| Formula | Space group | Case | Functional | Remark | Result |
|---|---|---|---|---|---|
| AgAlO2 | P63/mmc | Nb substituting for Ag, 1 in 8 | GGA-PBEsol | doubtful: the moment doesn't fit the electron count, so bands are partly filled on this k-mesh | total spin magnetic moment of the cell 1.752 μB; largest single-site spin moment (m_max) 0.876 μB |
| TiWCu | #129 | - | r²SCAN | - | average DOS within approximately ±0.4 eV of the Fermi level 0.516 states/eV per atom; Hill-averaged shear modulus GH 90.28 GPa; Young's modulus (Voigt–Reuss–Hill average) 234.4 GPa; C11 320.6 GPa; C12 144.8 GPa; C13 125.4 GPa |